Calculated properties

When barium sulphate [No. 62] is calculated with HSE, the theoretical electronic band gap is 8.1 eV.
When Fe4Ni3PtSi16 [No. 115] is calculated with r²SCAN, the theoretical electronic band gap is 0.0 eV.
When Ba2GaO3 [No. 4] is calculated with r²SCAN, the theoretical electronic band gap is 1.8 eV.
We ran r2SCAN+rVV10 on SbB2O3F3 [No. 4] and found that its theoretical electronic band gap is 5.7 eV.
We ran r²SCAN on MgAl3GeN5 [No. 4] and found that its theoretical electronic band gap is 3.9 eV.
When Sc2VON2 [No. 71] is calculated with r²SCAN, the theoretical electronic band gap is 0.9 eV.
We ran HSE on Cs7KTl4Mn4Br12Cl12 [C2] and found that its theoretical electronic band gap is 0.9 eV.
We ran r2SCAN+rVV10 on B2TeS2 [No. 166] and found that its theoretical electronic band gap is 0.0 eV.
We ran HSE on BiGaO3 [No. 161] and found that its theoretical electronic band gap is 4.3 eV.
When BaFe2TiO6 [No. 160] is calculated with r2SCAN+U, the theoretical electronic band gap is 0.3 eV.
We ran r2SCAN+rVV10 on Y2Mn3P4 [No. 164] and found that its theoretical electronic band gap is 0.0 eV.
We ran r²SCAN on RbBa3Ni2Ir2O12 [No. 187] and found that its theoretical electronic band gap is 0.0 eV.
We ran r2SCANh on KBi2CuS4 [Cmc21] and found that its theoretical electronic band gap is 1.5 eV.
We ran r2SCAN+U on Li4Cr3Nb2V3O16 [No. 8] and found that its theoretical electronic band gap is 1.3 eV.
We ran r²SCAN on ScTa3 [No. 123] and found that its theoretical electronic band gap is 0.0 eV.
We ran r²SCAN on Sr2TeO5 [No. 14] and found that its theoretical electronic band gap is 3.1 eV.